Simulation summary

Compound  Space group  System  Theory  Remark  Result
TaSi  P63/mmc  at 4.5 GPa  optB88-vdW  -  density of states within about 0.2 eV of the Fermi level 0.833 states/eV per atom
Mo2GeSi3  Amm2  -0.8% uniaxial strain along [100]  r2SCAN meta-GGA  -  density of states within about 0.2 eV of the Fermi level 0.074 states/eV per atom; energy relative to the unstrained cell 1.245 meV/atom; uniaxial stress, positive in tension -3.518 GPa
A7 elemental antimony  -  under biaxial strain of +1% in the (0001) plane  r2SCAN meta-GGA  doubtful  density of states within about 0.2 eV of the Fermi level 0.049 states/eV per atom
CrMn2Ni3P3  Amm2  -3% biaxial strain in the (010) plane  GGA-PBEsol  -  density of states within about 0.2 eV of the Fermi level 0.826 states/eV per atom; spin polarisation near the Fermi level -19.98 %; largest spin moment on one atom 2.281 μB; energy relative to the unstrained cell 19.85 meV/atom; mean in-plane stress, positive in tension -9.595 GPa